DFT results

[ωB97M-V//ωB97X-D3(BJ)] dissociative (e,2e) ionization of gas-phase Y(NH2) to NH2⁺ and neutral Y (remark: not checked against measurements; an atom's spin-orbit lowering may be too small): thermochemical threshold at 0 K = 15.35 eV
[r²SCAN+rVV10//rev-vdW-DF2] Al(CH3CH(CH2)CH3)3* + TiF4* → Al(CH3CH(CH2)CH3)3F* + TiF3* on the Al-terminated Al3Ti(110) surface (remark: the same calculation in rev-vdW-DF2 missed its lab check; may include the slab's own magnetism; the saddle is only one stage's, and another may be higher; DFT didn't follow the whole path): activation energy relative to the separately adsorbed reactants = 1.48 eV